Within HSE06, D88 Zr5Si3 (r2SCAN structure) is found to have a resistivity–mean free path product for transport along a, constant-λ approximation of 34.0 ×10⁻¹⁶ Ω m², a ρλ along the c axis at constant λ of 20.3 ×10⁻¹⁶ Ω m² and a ρ×λ figure of merit (constant mean free path, from the isotropic average of the conductivity tensor) of 27.8 ×10⁻¹⁶ Ω m².
Sc2Ni2In in P4/mbm (r2SCAN structure) was studied in r2SCAN, where its resistivity–mean free path product for transport along a, constant-λ approximation equals 25.1 ×10⁻¹⁶ Ω m², its ρλ along the c axis at constant λ equals 11.1 ×10⁻¹⁶ Ω m² and its ρ×λ figure of merit (constant mean free path, from the isotropic average of the conductivity tensor) equals 17.7 ×10⁻¹⁶ Ω m².
tetragonal sodium aluminum germanide NaAlGe in No. 129 (r2SCAN structure) was studied in r2SCAN+SOC, where its resistivity–mean free path product for transport along a, constant-λ approximation equals 76.0 ×10⁻¹⁶ Ω m², its ρλ along the c axis at constant λ equals 967 ×10⁻¹⁶ Ω m² and its ρ×λ figure of merit (constant mean free path, from the isotropic average of the conductivity tensor) equals 110 ×10⁻¹⁶ Ω m².
tetragonal Mg-Ru-Sn compound MgRuSn4 in No. 140 (r2SCAN structure) was studied in LAK, where its resistivity–mean free path product for transport along a, constant-λ approximation equals 84.3 ×10⁻¹⁶ Ω m², its ρλ along the c axis at constant λ equals 25.2 ×10⁻¹⁶ Ω m² and its ρ×λ figure of merit (constant mean free path, from the isotropic average of the conductivity tensor) equals 47.3 ×10⁻¹⁶ Ω m².
Within PBEsol, rhombohedral calcium nickel boride Ca3Ni7B2 in No. 166 (r2SCAN structure) is found to have a resistivity–mean free path product for transport along a, constant-λ approximation of 48.0 ×10⁻¹⁶ Ω m², a ρλ along the c axis at constant λ of 23.0 ×10⁻¹⁶ Ω m² and a ρ×λ figure of merit (constant mean free path, from the isotropic average of the conductivity tensor) of 35.2 ×10⁻¹⁶ Ω m².
cubic Y-Pt-Ga compound Y4PtGa12 in No. 229 (r2SCAN structure) was studied in r2SCAN+SOC, where its ρ₀ × λ, isotropic constant electron mean free path equals 27.9 ×10⁻¹⁶ Ω m².
Within HSE06, Hf3P2 in Pnma (r2SCAN structure, axes b < c < a) is found to have a resistivity–mean free path product for transport along a, constant-λ approximation of 29.0 ×10⁻¹⁶ Ω m², a resistivity–mean free path product for transport along b, constant-λ approximation of 28.5 ×10⁻¹⁶ Ω m², a ρλ along the c axis at constant λ of 27.7 ×10⁻¹⁶ Ω m² and a ρ×λ figure of merit (constant mean free path, from the isotropic average of the conductivity tensor) of 28.4 ×10⁻¹⁶ Ω m².
Within PBEsol, cubic Os-Sn compound Os3Sn7 in No. 229 (r2SCAN structure) is found to have a ρ₀ × λ, isotropic constant electron mean free path of 23.8 ×10⁻¹⁶ Ω m².
hexagonal Re-Be compound ReBe2 in No. 194 (r2SCAN structure) was studied in PBEsol, where its resistivity–mean free path product for transport along a, constant-λ approximation equals 11.1 ×10⁻¹⁶ Ω m², its ρλ along the c axis at constant λ equals 7.49 ×10⁻¹⁶ Ω m² and its ρ×λ figure of merit (constant mean free path, from the isotropic average of the conductivity tensor) equals 9.56 ×10⁻¹⁶ Ω m².
Within PBEsol, orthorhombic rubidium zinc antimonide Rb2Zn5Sb4 in No. 63 (r2SCAN structure, axes b < a < c) (remark: without dispersion, so weakly bound layers or chains may lie too far apart; its Fermi surface is small, so slight doping could change this greatly; it has a gap, or nearly one, in some functional, so may be no metal) is found to have a resistivity–mean free path product for transport along a, constant-λ approximation of 153 ×10⁻¹⁶ Ω m², a resistivity–mean free path product for transport along b, constant-λ approximation of 319 ×10⁻¹⁶ Ω m², a ρλ along the c axis at constant λ of 199 ×10⁻¹⁶ Ω m² and a ρ×λ figure of merit (constant mean free path, from the isotropic average of the conductivity tensor) of 204 ×10⁻¹⁶ Ω m².
Within PBEsol, monoclinic Lu-Ir compound Lu5Ir2 in No. 15 (r2SCAN structure, axes b < c < a) is found to have a ρ×λ figure of merit (constant mean free path, from the isotropic average of the conductivity tensor) of 28.9 ×10⁻¹⁶ Ω m².
hexagonal niobium germanide Nb5Ge3 in No. 193 (r2SCAN structure) was studied in r2SCAN+SOC, where its resistivity–mean free path product for transport along a, constant-λ approximation equals 38.5 ×10⁻¹⁶ Ω m², its ρλ along the c axis at constant λ equals 22.4 ×10⁻¹⁶ Ω m² and its ρ×λ figure of merit (constant mean free path, from the isotropic average of the conductivity tensor) equals 31.1 ×10⁻¹⁶ Ω m².